Calculated properties

Compound & Symmetry & Case & Method & Remark & Result \\
\hline
Y2Cu2O5 & C2/m & (100) surface plane, 5.7 Å thick & r²SCAN & - & work function 4.9 eV \\
CoAlF6 & R-3 & (10-10) surface plane, 4.3 Å thick & GGA-PBEsol & doubtful: the cells may differ in a second way, such as a distortion that only some of them made, so their differences needn't come from the stated change & valence band maximum below the vacuum level 8.3 eV \\
CdHgS2 & Pna21 & (100) surface, 10.8 Å film & r²SCAN & - & valence band maximum below the vacuum level 6.0 eV \\
MgHfIr2 & Fm-3m & - & MS1 & - & electronic density of states near the Fermi level (within about 0.2 eV) 0.082 states/eV per atom \\